Computed values

GW (G₀W₀@r2SCAN) gives PrBO3 (space group Pnma) (remark: 4f levels left out) a theoretical least direct gap of 7.55 eV, a quasiparticle weight at valence top of 0.79 and a quasiparticle weight at conduction bottom of 0.85.
HSE06 predicts that K4Be3O5 (space group C2/c) has a theoretical least direct gap of 4.92 eV and a theoretical band gap with spin-orbit coupling of 4.86 eV.
HSE06 gives Sr₂VO₉As₂ (space group Cc) a theoretical least direct gap of 3.24 eV.
HSE06 predicts that OsCs₂Br₆ (space group Fm-3m) has a theoretical least direct gap of 1.53 eV.